First-principles data

Task: estimate the phonons alone in r2SCAN, at 300 K result for In4Rh3Ru in P4/mmm (spin-orbit: if heavy).
Answer: phonon-limited electrical resistivity at 300 K (r2SCAN, including any spin-orbit correction) 3.94 uOhm cm and r2SCAN electron mean free path at 300 K, including any spin-orbit correction 61.9 nm

Task: estimate the DFT-r2SCAN result for PtYAsO6 in P312.
Answer: K_0 178 GPa

Task: estimate the r2SCAN+rVV10 result for Ge5SbTe4 in I4/mmm.
Answer: calculated density 6.47 g/cm3, E_compound − E_competing phases 100 meV/atom, E_coh per atom 3.28 eV/atom and density of states at the Fermi energy 0.28 per eV per atom

Task: estimate the r2SCAN, with independent particles result for NbTaN2 in P-6m2.
Answer: imaginary part of the film's refractive index at 193 nm 1.97, film RI at 193 nm 2.89 and thickness giving an optical density (OD) of 3 at a wavelength of 193 nm 51 nm

Task: estimate the DFT-r2SCAN result for Al3ZrC3 in P63/mmc.
Answer: absolute reflectance anisotropy between polarizations at 555 nm 11 points

Task: estimate the r2SCAN+U result for a Ta4Cu2O11(10-1) slab in C2/c.
Answer: E_surf 1.11 J m⁻²

Q: What does Boltzmann equation in r2SCAN give for BiAsO4 (bismuth arsenate) in I41/amd (temperature: 300)?
A: The mean phonon thermal conductivity at 300 K calculated with the r2SCAN functional is 3.13 W/mK, the smallest principal value of the lattice thermal conductivity tensor at 300 K from the Boltzmann transport equation with r²SCAN is 2.55 W/mK, the lattice thermal conductivity anisotropy ratio κ_max/κ_min at 300 K (BTE, r2SCAN) is 1.67, the average relative linewidth ⟨Γ/ω⟩ at 300 K from the r2SCAN phonon Boltzmann equation is 3.21 % and the coherence fraction κ_C/(κ_P + κ_C) at 300 K from r2SCAN BTE calculations is 12.43 %.

Q: What does phonons alone in r2SCAN, at 300 K give for AlB2-type niobium diboride (spin-orbit: if heavy)?
A: The phonon-limited electrical resistivity at 300 K (r2SCAN, including any spin-orbit correction) is 9.95 uOhm cm and the r2SCAN electron mean free path at 300 K, including any spin-orbit correction is 6.6 nm.

Q: What does DFT-r2SCAN give for HfZr2O3 in P-62m?
A: The calculated density is 8.86 g/cm3, the E_compound − E_competing phases is 14 meV/atom, the E_coh per atom is 7.26 eV/atom and the density of states at the Fermi energy is 0.03 per eV per atom.

Task: estimate the DFT-PBEsol result for a Zr2CN(100) slab in Fd-3m.
Answer: vacuum work function 2.97 eV

Task: estimate the r2SCAN+rVV10 result for an Al4InAs5(10-3) slab in P21.
Answer: E_surf 0.82 J m⁻²

Task: estimate the r2SCAN+rVV10 result for TlNbSe3 in Cmc21.
Answer: magnetic moment per atom 0.00 μ_B/atom